Formula; Theory; Remark; Reaction energy (each species adsorbed separately) [eV]
the reaction MoCl4* + Si* → MoCl3* + SiCl* on Mo(110); rev-vdW-DF2; this method puts whole depositions too far uphill; 1.09